Calculations on Sr3HfTi2O9 in P4/mmm (at 7.5 GPa) with MACE-MPA-0 (machine-learned potential) yield a volume of 12.4 Å³/atom.